{"compound": "rhombohedral FeCr3S6", "space_group": "R-3", "method": "r2SCAN", "maximum local magnetic moment [Bohr magnetons]": 3.67, "μ_0M_s [T]": 0.27, "ferromagnetic stabilization energy relative to the lowest competing magnetic order [meV per magnetic atom]": -102}